Crystal; Space group; System; Functional; Remark; Conduction-band effective mass [m₀]
Ti2GeO6; C222; -; WC; doubtful; 1.83
W2SSe3; C2/m; +4.5% shear strain between [010] and [100]; r²SCAN+D3(BJ); doubtful; 0.51
BaSrZr2O6; P4/mmm; +3% biaxial strain in the (001) plane, other dimensions held; DFT-PBEsol; -; 0.51
NiO; No. 166; biaxially strained by +3% in the (11-20) plane, cell otherwise fixed; DFT-PBEsol; doubtful; 0.93
ZrSSe; -; sheet; WC; -; 0.40
B6N5P; R3; -2.4% biaxial strain in the (0001) plane; GLLB-SC; -; 0.42
ordered Ga0.5Al0.5N; No. 156; biaxially strained by +1.5% in the (11-20) plane; DFT-PBE; -; 0.21
Hf3Si3N8; P31c; -; DFT (r2SCAN); -; 1.71
MgS; No. 186; -; r²SCAN+D4; -; 0.28
Ca5CdO6; No. 8; -; DFT-PBE; -; 0.43
SnCdO2; No. 99; -; DFT (LDA); -; 0.32
Li2TaAsO6; No. 83; -; DFT-PBE; -; 0.32